[PBEsol on HSE06 geometries] hexagonal La2O3 [P-3m1, trigonal], La-site Zr next to O-site N (ZrLa–NO), charge +1, spin 1/2, on the O site with 6 La at a mean 2.73 Å, about C1 symmetry, nucleus: La with 6 O at 2.36 to 2.76 Å and 1 N at 2.81 Å, 2.81 Å from the atom with the most spin (remark: this charge is never the stable one): site spin magnetisation (Voronoi-cell integration) = 0.014 electrons
[r2SCAN on HSE06 geometries] monoclinic HfO2, Hf-site Sn next to O-site C (SnHf–CO), charge -1, spin 1/2, on the O site with 4 Hf at a mean 2.20 Å, about C1 symmetry, nucleus: Hf with 6 O at 2.03 to 2.28 Å and 1 C at 2.24 Å, 2.24 Å from the atom with the most spin (remark: this charge is never the stable one): site spin magnetisation (Voronoi-cell integration) = 0.033 electrons
[r2SCAN on HSE06 geometries] 4H-SiC [P6_3mc, hexagonal], F interstitial next to C-site Cl (F(i)–Cl(C)), 4H polytype, charge +1, spin 1/2, on the hexagonal site of C, about C1 symmetry, nucleus: C with 4 Si at 1.84 to 1.91 Å, 1.84 Å from the atom with the most spin: site spin magnetisation (Voronoi-cell integration) = 0.023 electrons
[DD-PBE0 on HSE06 geometries] monoclinic ZrO2, Zr-site Nb next to Zr-site Ge (NbZr–GeZr), charge 0, spin 1/2, about C1 symmetry, nucleus: Nb with 7 O at 1.94 to 2.30 Å, part of the defect, 3.88 Å from the atom with the most spin (remark: this charge is never the stable one): site spin magnetisation (Voronoi-cell integration) = 0.015 electrons